Simulation summary

crystal & case & functional & remark & Si 2p ΔBE, final-state part (with defect minus without, same atom) [eV] \\
\hline
HfO$_{2}$ on SiO$_{2}$ (both amorphous) & Si atom (bonded to 3 O at 1.73 to 1.74 Å; 1.8 Å from the defect's centre; 3.2 Å into the amorphous SiO2 from the interface) at an O vacancy (charge -2; 3.1 Å into the amorphous SiO2 from the interface) in a stack & PBEsol ΔSCF on HSE06 geometries & atoms' shifts narrowly missed their lab check; one small model of the interface; the frozen core made Si's shifts 12% too large in test molecules & -0.72 \\